{"formula": "Cd4HgS5", "sg": "Imm2", "case": "+1% biaxial strain in the (001) plane", "xc": "r2SCAN+rVV10", "effective mass of electrons [m0]": 0.12}
{"formula": "orthorhombic CuBiSCl2", "sg": "#63", "case": "+1% uniaxial strain along [100]", "xc": "PBE+D3(BJ)", "effective mass of electrons [m0]": 0.42}
{"formula": "cubic CsZnF3", "sg": "#221", "xc": "LDA", "effective mass of electrons [m0]": 0.38}
{"formula": "monoclinic ScAgI4", "sg": "#10", "xc": "r2SCAN+rVV10", "remark": "doubtful", "effective mass of electrons [m0]": 1.17}
{"formula": "cubic NaBr", "sg": "#225", "case": "on the lattice of AgBr", "xc": "LDA", "effective mass of electrons [m0]": 0.28}
{"formula": "BaPbHf2O6", "sg": "P4/mmm", "xc": "mBJ", "effective mass of electrons [m0]": 0.78}
{"formula": "CuAuClI", "sg": "Pmm2", "case": "on the lattice of NaAuClI", "xc": "PBE+D3(BJ)", "remark": "doubtful: the gap is so narrow that the bands may be inverted", "effective mass of electrons [m0]": 0.12}
{"formula": "h-BN", "sg": "#194", "case": "+1% uniaxial strain along [1-100]", "xc": "vdW-DF-cx", "effective mass of electrons [m0]": 0.46}